First-principles data

DFT-HSE06 run on monoclinic hafnium(IV) oxide, carbon–tin defect pair (CO–SnHf), charge -1, spin 1/2, on the O site with 4 Hf at a mean 2.20 Å, about C1 symmetry, nucleus: Hf with 6 O at 2.06 to 2.27 Å and 1 C at 2.28 Å, 2.28 Å from the atom with the most spin (remark: this charge is never the stable one; the isotropic part lacks core polarization) finished: hafnium-177 hyperfine interaction tensor eigenvalue closest to zero = -12.3 MHz, ¹⁷⁷Hf HFC principal value A_ii (second largest in magnitude) = -12.8 MHz, ¹⁷⁷Hf principal hyperfine coupling constant (largest in magnitude) = -14.4 MHz